{"compound": "SrCu2O3", "space_group": "Cmmm", "system": "at 300 K", "method": "r²SCAN", "cubic force at classical thermal amplitudes (% of harmonic)": 20, "% of heat-carrying phonon scattering from 4ph processes": 6, "Wigner coherence term as a percentage of total κ_L": 3}
{"compound": "HfAu2", "space_group": "I4/mmm", "method": "r²SCAN", "Δa/a_0 in percent at a ΔV/V_0 of 1%": 0.39, "axial strain ε_c (%) at a volume strain of 1%": 0.22}
{"compound": "Mg3Sn2O7", "space_group": "Cmc21, No. 36", "system": "conduction electrons", "method": "HSE06 + SOC", "(PF/τ)_max (300 K) [×10¹⁰ W/(m K² s)]": 2.3, "(PF/τ)_max (600 K) [×10¹⁰ W/(m K² s)]": 6.5, "(PF/τ)_max (900 K) [×10¹⁰ W/(m K² s)]": 12}
{"compound": "RuOCl2", "space_group": "Immm, No. 71", "method": "r²SCAN+rVV10", "calculated bandgap [eV]": 0.83}
{"compound": "FeIn2Se4", "space_group": "I-42m, No. 121", "system": "at 300 K", "method": "r²SCAN+rVV10", "cubic force at classical thermal amplitudes (% of harmonic)": 21, "% of heat-carrying phonon scattering from 4ph processes": 14, "Wigner coherence term as a percentage of total κ_L": 1}
{"compound": "CoP2", "space_group": "P21/c", "system": "holes", "method": "HSE06 + SOC", "Seebeck coefficient at 900 K and a carrier concentration of 1e+18 cm⁻³ [μV K⁻¹]": 227, "Seebeck coefficient at 900 K and a carrier concentration of 1e+19 cm⁻³ [μV K⁻¹]": 454, "Seebeck coefficient at 900 K and a carrier concentration of 1e+20 cm⁻³ [μV K⁻¹]": 306, "Seebeck coefficient at 900 K and a carrier concentration of 1e+21 cm⁻³ [μV K⁻¹]": 137}
{"compound": "Sc4Bi3Te", "space_group": "Cmmm, No. 65", "method": "PBEsol + SOC", "high-energy cut-off of the phonon spectrum [meV]": 27}
{"compound": "ThNi2H2", "space_group": "P6/mmm, No. 191", "method": "r²SCAN", "electron-phonon resistivity at 300 K [μΩ-cm]": 18.0}
{"compound": "La2CoAlO6", "space_group": "R-3, No. 148", "system": "at 600 K", "method": "r²SCAN+U", "cubic force at classical thermal amplitudes (% of harmonic)": 19, "% of heat-carrying phonon scattering from 4ph processes": 20, "Wigner coherence term as a percentage of total κ_L": 28}
{"compound": "Cu2ZrTeSeS", "space_group": "C2/m, No. 12", "method": "r²SCAN", "u_rms(Te) along a at 298 K [Å]": 0.091, "RMS atomic displacement (Te, b axis, 298 K) [Å]": 0.091, "√⟨u_c²⟩ of Te at 298 K [Å]": 0.092, "u_rms(Se) along a at 298 K [Å]": 0.102, "RMS atomic displacement (Se, b axis, 298 K) [Å]": 0.095, "√⟨u_c²⟩ of Se at 298 K [Å]": 0.107}
{"compound": "Ag2HgGeTe4", "space_group": "I-4, No. 82", "system": "at 300 K", "method": "r²SCAN+rVV10", "lattice contribution to the thermal conductivity [W/m-K]": 0.40, "lattice contribution to thermal conductivity in the isotopically pure limit [W/m-K]": 0.40, "κ_L at 100 nm grain size [W/m-K]": 0.35, "lattice thermal diffusivity α_L [mm²/s]": 0.31, "C_V/V [MJ/(m³ K)]": 1.27, "C_v-weighted anharmonic phonon linewidth as % of frequency": 7.4}
{"compound": "Mg4IrPdSi2", "space_group": "P-6m2, No. 187", "method": "r²SCAN", "a-axis thermal pressure coefficient at room temperature [MPa/K]": 3.8, "b-axis thermal pressure coefficient at room temperature [MPa/K]": 3.8, "thermal pressure coefficient along the c axis at room temperature [MPa/K]": 2.9}